Q: What does HSE06@PBE give for tetragonal CaBr$_{2}$ (P4$_{2}$/mnm) (using the CaCl$_{2}$ cell parameters)?
A: The calculated smallest direct gap is 5.811 eV.

Task: estimate the DFT (LDA) result for trigonal ordered ZnS$_{0.5}$Se$_{0.5}$ (P3m1).
Answer: mean electron mass 0.13 electron masses

Task: estimate the DFT (LDA) result for trigonal Al$_{2}$Ge$_{2}$Se$_{2}$S$_{3}$ (P3m1).
Answer: density of states at the Fermi level 0.033 states/eV per atom

Task: estimate the DFT (LDA) result for orthorhombic ordered Mg$_{0.875}$Zn$_{0.125}$O (Cmmm) (uniaxially strained by -2.25% along [100]).
Answer: volume 9 Å³ per atom

Task: estimate the PBE+U result for orthorhombic Li$_{2}$ScFeF$_{7}$ (Imma).
Answer: largest spin moment on one atom 3.780 μB

Task: estimate the PET-OMat-S (machine-learned potential) result for trigonal Co$_{5}$Ni$_{3}$SiGe$_{3}$ (P3m1).
Answer: volume 12 Å³ per atom

Q: What does LDA (VWN) give for Fe2CoNi (P2/m)?
A: The net moment is 1.8 μB per atom.

Q: What does DFT (LDA) give for a 2D sheet of ZrSnS$_{4}$?
A: The energy of formation is -1.0 eV per atom.

Q: What does EAM (force field) give for rhombohedral AgNiAl$_{2}$ (R3m) (remark: doubtful: it relaxed to a cell whose proportions differ from the given one's by over 8%)?
A: The bulk modulus is 107 GPa.

Q: What does rev-vdW-DF2 give for monoclinic PtPdS$_{4}$ (P2/m)?
A: The density of states within about 0.2 eV of the Fermi level is 0.211 states/eV per atom.

Q: What does GFN1-xTB (tight binding) give for a 2D sheet of NbSe$_{2}$ (biaxially strained in plane by -2.4%) (remark: without LO-TO splitting)?
A: The top optical phonon is 281 cm⁻¹.

Q: What does DFT-PBEsol give for cubic CaRh$_{2}$ (Fd$\bar{3}$m) (P = 10 GPa)?
A: The density of states within about 0.2 eV of the Fermi level is 0.986 states/eV per atom.